Ca3Mg2In2 [Immm], (100) surface, 9.3 Å film / HSE12s / calculated band gap: 0.00 eV
Pt2GeSi2 [P-1] / PBEsol / density of states within about 0.4 eV of the Fermi level: 0.307 states/eV per atom
Sr2V2O7 [C2/m], Ta substituting for V, 1 in 6 / HSE06 / lattice constant a: 7.567 Å / lattice constant b: 9.814 Å / lattice constant c: 5.089 Å / mean distance from the doped site to its 4 nearest neighbours: 1.844 Å / change in volume per atom: 1.911 %
Co2Pd2Ni5 [C2/m] / r2SCAN / density of states within about 0.2 eV of the Fermi level: 0.892 states/eV per atom / spin polarisation near the Fermi level: -72.12 % / largest spin moment on one atom: 2.088 μB